Simulation summary

Na3NbO8 (space group I-42m, No. 121) (+2% biaxial strain in the (001) plane, other dimensions held) was studied in DFT-PBE, where its strain energy equals 3.716 meV per atom and its average in-plane stress (tensile positive) equals 2.409 GPa.